Calculated properties

r²SCAN gives tetragonal As<sub>4</sub>GeSi<sub>2</sub> (#121) (absolute temperature 600 K) a size of cubic forces relative to harmonic forces in per cent for classical thermal motion of 22, a four-phonon share of heat-carrying phonon scattering in per cent of 11 and a percentage of lattice thermal conductivity from wave-like tunnelling of 2.

r²SCAN gives orthorhombic yttrium zirconium oxide (Y<sub>2</sub>ZrO<sub>5</sub>) (#62) a constant-volume specific heat capacity at 298 K of 0.449 kJ/(kg K).

r2SCAN+SOC gives orthorhombic zinc palladium platinum oxide (ZnPd<sub>2</sub>PtO<sub>6</sub>) (#65) (remark: The undoped crystal's own electrons and holes change the coefficient by 10 μV/K or more up to 10²⁰ per cm³ at 300 K, up to 10²¹ at 600 K and up to 10²¹ at 900 K, and the second set's often at heavier doping and lower temperature too. Those values hang on the overlap, and on giving electrons and holes the same relaxation time. r2SCAN can close a real gap. HSE06 gives these bands a gap of 0.11 eV) an undoped electrical conductivity over relaxation time along the a axis at 300 K of 2.3 ×10¹⁸ per Ω m s, an undoped electrical conductivity over relaxation time along the a axis at 600 K of 5.3 ×10¹⁸ per Ω m s, an undoped electrical conductivity over relaxation time along the a axis at 900 K of 7.6 ×10¹⁸ per Ω m s, a σ<sub>bb</sub>/τ at zero doping and T = 300 K of 2.2 ×10¹⁸ per Ω m s, a σ<sub>bb</sub>/τ at zero doping and T = 600 K of 4.3 ×10¹⁸ per Ω m s and a σ<sub>bb</sub>/τ at zero doping and T = 900 K of 5.9 ×10¹⁸ per Ω m s.

HSE06+SOC predicts that holes in BaPd(SO4)2 (C2/m) (remark: The holes are so heavy that they may hop rather than move in bands, which the calculation assumes) has a thermopower at 900 K for a doping level of 1e+18 cm⁻³ of 798 μV/K, a thermopower at 900 K for a doping level of 1e+19 cm⁻³ of 599 μV/K, a thermopower at 900 K for a doping level of 1e+20 cm⁻³ of 400 μV/K and a thermopower at 900 K for a doping level of 1e+21 cm⁻³ of 196 μV/K.

r²SCAN gives monoclinic strontium zinc oxide (Sr<sub>2</sub>ZnO<sub>3</sub>) (#15) (absolute temperature 300 K) a frequency at 50% cumulative lattice thermal conductivity of 50 1/cm and a frequency at 90% cumulative lattice thermal conductivity of 159 1/cm.

r²SCAN predicts that monoclinic strontium phosphide (Sr<sub>3</sub>P<sub>14</sub>) (#14) has a highest infrared-active longitudinal optical mode frequency of 471 1/cm.

HSE gives monoclinic FeO<sub>10</sub>P<sub>2</sub>Ti<sub>2</sub> (#14) an electronic contribution to the dielectric constant of 3.69, a n of 1.92, a Δn of 0.142, a sub-bandgap reflectance of 0.099 and a clamped-ion polarisability of 19.8 Å³ per formula unit.

r2SCAN+rVV10 predicts that tetragonal MnSeTe<sub>4</sub>Zn<sub>4</sub> (#82) (absolute temperature 300 K) has a median mean free path of heat carriers of 210 nm, a v<sub>median</sub> of heat-carrying phonons of 2.1 km/s and a median phonon scattering time for heat-carrying modes of 93 ps.

r²SCAN gives orthorhombic yttrium manganese sulfide (YMnS<sub>3</sub>) (#62) (absolute temperature 300 K) a phonon thermal conductivity in the a direction inside one 100 nm grain of 1.4 W/(m K), a grain-interior phonon thermal conductivity parallel to b at 100 nm grain size of 1.6 W/(m K) and a grain-interior phonon thermal conductivity parallel to c at 100 nm grain size of 1.3 W/(m K).

HSE06+SOC predicts that electrons in TlVO2(SO4)·3H2O (P21) has a maximum PF/τ at 300 K of 12 ×10¹⁰ W/(m K² s), a maximum PF/τ at 600 K of 16 ×10¹⁰ W/(m K² s) and a maximum PF/τ at 900 K of 15 ×10¹⁰ W/(m K² s).

r²SCAN predicts that trigonal lanthanum hafnium niobium oxide (LaHfNbO<sub>6</sub>) (#163) has a square root of the c-axis mean-square displacement (MSD) of O at 298 K of 0.092 Å and a 298 K rms displacement ⟨u_⊥c²⟩^(1/2) of oxygen atoms of 0.089 Å.

HSE06+SOC predicts that electrons in Ba3Ir2H12 (P-3m1) has a thermopower at 600 K for a doping level of 1e+18 cm⁻³ of -715 μV/K, a thermopower at 600 K for a doping level of 1e+19 cm⁻³ of -517 μV/K, a thermopower at 600 K for a doping level of 1e+20 cm⁻³ of -321 μV/K and a thermopower at 600 K for a doping level of 1e+21 cm⁻³ of -132 μV/K.

r²SCAN predicts that orthorhombic niobium manganese phosphide (NbMnP) (#62) has a mean vibrational wavenumber of the Nb sublattice of 176 1/cm, a mean vibrational wavenumber of the Mn sublattice of 232 1/cm and a mean vibrational wavenumber of the P sublattice of 339 1/cm.

r2SCAN+SOC predicts that CaPbO3 (Pnma) (remark: The undoped crystal's own electrons and holes change the coefficient by 10 μV/K or more up to 10¹⁸ per cm³ at 900 K, and the second set's often at heavier doping and lower temperature too. Those values hang on the gap, and on giving electrons and holes the same relaxation time. r2SCAN usually makes a gap too narrow. HSE06 gives these bands a gap of 1.70 eV) has an intrinsic thermopower at 900 K of -462 μV/K.

r²SCAN predicts that monoclinic As<sub>2</sub>Ba<sub>2</sub>CuO<sub>8</sub> (#12) has a maximum phonon wavenumber of 911 1/cm, a highest longitudinal-optic mode frequency at the Brillouin zone centre of 905 1/cm, a ⟨ω<sub>ph</sub>⟩ of 350 1/cm, a Debye characteristic temperature from the first moment of the phonon spectrum of 671 K, a max. phononic bandgap width of 212 1/cm and a ZPVE of 65.1 meV per atom.

HSE gives monoclinic FeNbO4 (P2/c) an electronic contribution to the dielectric constant of 5.56, a n of 2.36, a Δn of 0.146, a sub-bandgap reflectance of 0.164 and a clamped-ion polarisability of 9.45 Å³ per formula unit.

r2SCAN+rVV10 gives tetragonal gallium arsenide (#136) (absolute temperature 300 K) a phonon frequency below which 50% of the heat is carried for a grain size of 100 nm of 74 1/cm and a phonon frequency below which 90% of the heat is carried for a grain size of 100 nm of 162 1/cm.

r2SCAN+U+rVV10 predicts that α-CoI2 (P-3m1) (at 300 K) has a lattice thermal conductivity (k<sub>L</sub>) of 2.2 W/(m K), a phonon thermal conductivity of the isotopically pure crystal of 2.2 W/(m K), a phonon thermal conductivity κ<sub>ph</sub> in grains of size 100 nm of 1.8 W/(m K), a thermal diffusivity of the lattice of 1.7 mm²/s, an isochoric volumetric heat capacity of 1.29 MJ/(m³ K) and a heat-capacity-weighted mean anharmonic linewidth relative to frequency (%) of 3.7.

r2SCAN+rVV10 predicts that SrYCuTe2Se (Cmcm) (at 300 K) has a lattice thermal conductivity (k<sub>L</sub>) of 1.9 W/(m K), a phonon thermal conductivity of the isotopically pure crystal of 1.9 W/(m K), a phonon thermal conductivity κ<sub>ph</sub> in grains of size 100 nm of 1.5 W/(m K), a thermal diffusivity of the lattice of 1.3 mm²/s, an isochoric volumetric heat capacity of 1.48 MJ/(m³ K) and a heat-capacity-weighted mean anharmonic linewidth relative to frequency (%) of 4.1.

r2SCAN+SOC gives valence-band holes in monoclinic C<sub>3</sub>KN<sub>3</sub>O<sub>4</sub> (#12) (remark: The undoped crystal's own electrons and holes change the coefficient by 10 μV/K or more up to 10¹⁸ per cm³ at 900 K, and the second set's often at heavier doping and lower temperature too. Those values hang on the gap, and on giving electrons and holes the same relaxation time. r2SCAN usually makes a gap too narrow. HSE06 gives these bands a gap of 1.61 eV) a thermopower at 900 K for a doping level of 1e+18 cm⁻³ of 587 μV/K, a thermopower at 900 K for a doping level of 1e+19 cm⁻³ of 472 μV/K, a thermopower at 900 K for a doping level of 1e+20 cm⁻³ of 278 μV/K and a thermopower at 900 K for a doping level of 1e+21 cm⁻³ of 102 μV/K.

r²SCAN predicts that B1 magnesium sulfide has an isotropic average of the static dielectric tensor of 14.8, a mean polar optical phonon energy of 50 meV and a mean phonon frequency of 28 meV. Experimentally, it has a static permittivity of 11 (rock salt).

r2SCAN+SOC gives negative charge carriers (e⁻) in monoclinic tin tantalum fluoride (SnTaF<sub>7</sub>) (#11) (remark: The electrons are so heavy that they may hop rather than move in bands, which the calculation assumes) a thermopower at 600 K for a doping level of 1e+18 cm⁻³ of -775 μV/K, a thermopower at 600 K for a doping level of 1e+19 cm⁻³ of -577 μV/K, a thermopower at 600 K for a doping level of 1e+20 cm⁻³ of -379 μV/K and a thermopower at 600 K for a doping level of 1e+21 cm⁻³ of -189 μV/K.

HSE06+SOC gives cubic lutetium thallium carbide (Lu<sub>3</sub>TlC) (#221) an intrinsic carrier concentration n<sub>i</sub> at T = 300 K of 4.5e+19 cm⁻³, an intrinsic carrier concentration n<sub>i</sub> at T = 600 K of 7.3e+19 cm⁻³ and an intrinsic carrier concentration n<sub>i</sub> at T = 900 K of 1.2e+20 cm⁻³.

r²SCAN predicts that Cu2CdSiSe2S2 (Fmm2) has a vibrational Helmholtz energy A<sub>vib</sub> at 50 K of 35 meV per atom, a vibrational Helmholtz energy A<sub>vib</sub> at 100 K of 31 meV per atom, a vibrational Helmholtz energy A<sub>vib</sub> at 200 K of 11 meV per atom, a vibrational Helmholtz energy A<sub>vib</sub> at 298 K of -19 meV per atom, a vibrational Helmholtz energy A<sub>vib</sub> at 600 K of -153 meV per atom and a vibrational Helmholtz energy A<sub>vib</sub> at 1000 K of -388 meV per atom.